First-principles data

With r²SCAN, we obtain for hexagonal La₂Rh₉Ga₆ in P6/mmm a formation enthalpy of -0.64 eV per atom.
With r²SCAN, we obtain for CaMn2Ni3 in P6/mmm a max. atomic moment of 3.60 μ_B, a magnetisation μ0M of 1.15 T, an absolute value of the spin polarization at EF of 1 % and a ferromagnetic stabilization energy relative to the lowest competing magnetic order of 32.1 meV per magnetic atom.
With GGA-PBE, we obtain for hexagonal TbMgZn in P-62m a modulus of elasticity in shear of 22 GPa and an elastic modulus (E) of 59 GPa.
Calculations on monoclinic Ni₃SiAs₅ in P2/m with r²SCAN yield a mean atomic volume of 15.9 Å³ per atom.
Calculations on tetragonal BaPtPbF in P4/nmm with r²SCAN yield a mean atomic volume of 24.1 Å³ per atom.
Calculations on rhombohedral CoAlH₆ in R-3 with r²SCAN yield a formation enthalpy of 0.07 eV per atom.
With r²SCAN, we obtain for orthorhombic RuOF₃ in Immm a magnetic moment of 0.00 μB/atom.
Calculations on orthorhombic MnN (manganese mononitride) in Cccm with r²SCAN yield a mean atomic volume of 10.8 Å³ per atom.
With r²SCAN, we obtain for tetragonal YNi₂B₃ in I4/mmm a mean atomic volume of 11.2 Å³ per atom.
Calculations on Co2SiO4 in Fd-3m (element: Co) with r²SCAN+U+V yield an average Hubbard interaction ⟨U⟩ by the linear-response (LR) method at the r2SCAN level of 6.71 eV and a mean extended Hubbard parameter V for metal–ligand pairs (r2SCAN, linear response) of 0.74 eV.
Calculations on orthorhombic SnBrF in Pnma with GW (G0W0@r²SCAN) yield a calculated VBM–CBM gap of 4.35 eV.
Calculations on trigonal LiScZn₂Sn₂ in P3m1 (no spin) with r²SCAN yield a modulus of elasticity in shear of 42 GPa and an elastic modulus (E) of 103 GPa.
With r²SCAN0, we obtain for tetragonal RbLi₂F₃ in I4/mmm a formation enthalpy of -3.12 eV per atom.
With r²SCAN+U, we obtain for Fe3O4 in I212121 a D_calc of 5.07 g cm⁻³. Experimentally, Fe3O4 (magnetite, Fd-3m) has a density of 5.17 g/cm³.
With GGA-PBE, we obtain for tetragonal ZnBr₆ in I4₁/a a mean atomic volume of 90.8 Å³ per atom.
With r²SCAN, we obtain for Rh2In11 in Pm a formation enthalpy of -0.20 eV per atom.